First-principles data

trigonal HfN6Ti3Zr2 [P3m1] by SevenNet-0 (machine-learned potential) (remark: without LO-TO splitting) → maximum zone-center phonon frequency (no LO-TO splitting) 553 cm-1
monoclinic ordered Sn0.5Si0.5O2 [Pc], +4.5% biaxial strain in the (001) plane, other dimensions held by PBEsol (remark: doubtful) → directional harmonic mean hole mass ⟨1/mh*⟩⁻¹ 5.287 m0